First-principles data

PET-MAD, harmonic, on a structure that the potential relaxed and DFT didn't run on Cu3InO3 (#13) finished: lowest Γ-point optical phonon frequency from a machine-learned potential (negative if imaginary) = 10 cm-1, maximum phonon frequency at Γ from a machine-learned interatomic potential (no NAC) = 706 cm-1, lowest phonon frequency at cell-doubling wavevectors from a machine-learning potential (negative if imaginary) = 5 cm-1, frequency of the most unstable phonon mode with a machine-learned interatomic potential (negative, or 0 if all modes are stable) = 0 cm-1, maximum phonon frequency (machine-learning potential) = 706 cm-1, mean phonon frequency ⟨ω⟩ (MLIP) = 282 cm-1
PET-MAD, harmonic, on a structure that the potential relaxed and DFT didn't run on CuIrSi2 (#11) finished: lowest Γ-point optical phonon frequency from a machine-learned potential (negative if imaginary) = 75 cm-1, maximum phonon frequency at Γ from a machine-learned interatomic potential (no NAC) = 393 cm-1, lowest phonon frequency at cell-doubling wavevectors from a machine-learning potential (negative if imaginary) = -7 cm-1, maximum phonon frequency (machine-learning potential) = 418 cm-1
PET-MAD, harmonic, on a structure that the potential relaxed and DFT didn't run on Y2ZnAs2Se (R3m) finished: lowest Γ-point optical phonon frequency from a machine-learned potential (negative if imaginary) = 65 cm-1, maximum phonon frequency at Γ from a machine-learned interatomic potential (no NAC) = 232 cm-1, lowest phonon frequency at cell-doubling wavevectors from a machine-learning potential (negative if imaginary) = 28 cm-1, frequency of the most unstable phonon mode with a machine-learned interatomic potential (negative, or 0 if all modes are stable) = 0 cm-1, maximum phonon frequency (machine-learning potential) = 241 cm-1, mean phonon frequency ⟨ω⟩ (MLIP) = 143 cm-1
PET-MAD, harmonic, on a structure that the potential relaxed and DFT didn't run on Mg3O2S (Immm) finished: lowest Γ-point optical phonon frequency from a machine-learned potential (negative if imaginary) = 129 cm-1, maximum phonon frequency at Γ from a machine-learned interatomic potential (no NAC) = 550 cm-1, lowest phonon frequency at cell-doubling wavevectors from a machine-learning potential (negative if imaginary) = 92 cm-1, frequency of the most unstable phonon mode with a machine-learned interatomic potential (negative, or 0 if all modes are stable) = 0 cm-1, maximum phonon frequency (machine-learning potential) = 663 cm-1, mean phonon frequency ⟨ω⟩ (MLIP) = 340 cm-1
PET-MAD, harmonic, on a structure that the potential relaxed and DFT didn't run on F2NbTe (#71) finished: lowest Γ-point optical phonon frequency from a machine-learned potential (negative if imaginary) = 68 cm-1, maximum phonon frequency at Γ from a machine-learned interatomic potential (no NAC) = 479 cm-1, lowest phonon frequency at cell-doubling wavevectors from a machine-learning potential (negative if imaginary) = -32 cm-1, frequency of the most unstable phonon mode with a machine-learned interatomic potential (negative, or 0 if all modes are stable) = -32 cm-1, maximum phonon frequency (machine-learning potential) = 512 cm-1
PET-MAD, harmonic, on a structure that the potential relaxed and DFT didn't run on AlAsO6Zn2 (#39) finished: lowest Γ-point optical phonon frequency from a machine-learned potential (negative if imaginary) = 81 cm-1, maximum phonon frequency at Γ from a machine-learned interatomic potential (no NAC) = 892 cm-1, lowest phonon frequency at cell-doubling wavevectors from a machine-learning potential (negative if imaginary) = 54 cm-1, frequency of the most unstable phonon mode with a machine-learned interatomic potential (negative, or 0 if all modes are stable) = 0 cm-1, maximum phonon frequency (machine-learning potential) = 927 cm-1, mean phonon frequency ⟨ω⟩ (MLIP) = 397 cm-1
PET-MAD, harmonic, on a structure that the potential relaxed and DFT didn't run on Cu2Pd3Te4 (#166) finished: lowest Γ-point optical phonon frequency from a machine-learned potential (negative if imaginary) = 30 cm-1, maximum phonon frequency at Γ from a machine-learned interatomic potential (no NAC) = 202 cm-1, lowest phonon frequency at cell-doubling wavevectors from a machine-learning potential (negative if imaginary) = 13 cm-1, frequency of the most unstable phonon mode with a machine-learned interatomic potential (negative, or 0 if all modes are stable) = 0 cm-1, maximum phonon frequency (machine-learning potential) = 203 cm-1, mean phonon frequency ⟨ω⟩ (MLIP) = 104 cm-1
a learned potential, harmonic, on a structure that the potential relaxed and DFT didn't run on cesium perchlorate (CsClO4) (#63) finished: lowest Γ-point optical phonon frequency from a machine-learned potential (negative if imaginary) = 5 cm-1, maximum phonon frequency at Γ from a machine-learned interatomic potential (no NAC) = 1191 cm-1, lowest phonon frequency at cell-doubling wavevectors from a machine-learning potential (negative if imaginary) = -22 cm-1, frequency of the most unstable phonon mode with a machine-learned interatomic potential (negative, or 0 if all modes are stable) = -22 cm-1, maximum phonon frequency (machine-learning potential) = 1191 cm-1